First-principles data

DFT (PBEsol) gives In3GaP4 in P-43m a mixing energy relative to InP and GaP in the F-43m structure of 15.92 meV atom⁻¹.